Simulation summary

compound; space group; case; functional; remark; surface energy [J/m2]; observed
Be₄SiC₃; R-3m, No. 166; (0001) slab; r²SCAN; -; 1.53; -
NaCaNdF₆; P3, No. 143; (2-1-11) slab; r²SCAN; -; 0.82; -
Tl₃In₂O₅(OH)₅; Pm, No. 6; (100) slab; r2SCAN+rVV10; -; 0.90; -
Mg19P2N10Te; P63/mmc; (10-10) surface; r²SCAN; -; 1.09; -
Sr3NiPd8; R3m; (01-12) surface; r²SCAN; -; 1.22; -
InSn2Sb; Pmmn; (110) surface; r2SCAN+rVV10; -; 0.72; -
SrHoCuFeO₅; P4mm, No. 99; (101) slab; r2SCAN+U; may be polar; 1.12; -
Ti₃CrCo₄Si₄; Pmc2₁, No. 26; (101) slab; r²SCAN; -; 2.32; -
PrH3; Pmmn; (011) surface; r²SCAN; -; 0.63; -
NaFe2CrOF8; Pnma; (110) surface; r2SCAN+U; -; 0.65; -
Hg₂AuGaTe₄; I-42m, No. 121; (102) slab; r2SCAN+rVV10; -; 0.30; -
Nb₅B₂N₂; Cmmm, No. 65; (010) slab; r²SCAN; -; 2.24; -
MnRhSi; Pnma, No. 62; (210) slab; r²SCAN; -; 1.86; -
V₂SiO₄; Fd-3m, No. 227; (100) slab; r²SCAN; may be polar; 1.62; -
Fe₃Rh₄; C2/m, No. 12; (001) slab; r²SCAN; -; 2.40; -
Co₂Rh; Pnma, No. 62; (010) slab; r²SCAN; -; 2.05; -
ScFe₄Si₂; Pnnm, No. 58; (121) slab; r²SCAN; -; 2.16; -
Na₂CoAlO₄; R-3m, No. 166; (01-12) slab, without spin polarization; r²SCAN; -; 1.45; -
SnGe; C2/m, No. 12; (111) slab; r²SCAN; -; 0.84; -
MgMn₂Zn; F-43m, No. 216; (100) slab; r²SCAN; -; 1.41; -
TiO₂; Pn-3m, No. 224; (221) slab; r²SCAN; -; 0.69; TiO2 (rutile, P42/mnm): mean surface energy = 2.2 J/m² (calorimetry)
Fe₉Ni₂Ir₅; P4/mmm, No. 123; (201) slab; r²SCAN; -; 2.45; -
La₄Cr₄O₁₁; P2/c, No. 13; (212) slab; r2SCAN+U; -; 1.36; -
NaSrNi₂Ti₈N₁₂; C2/m, No. 12; (100) slab; r²SCAN; -; 0.89; -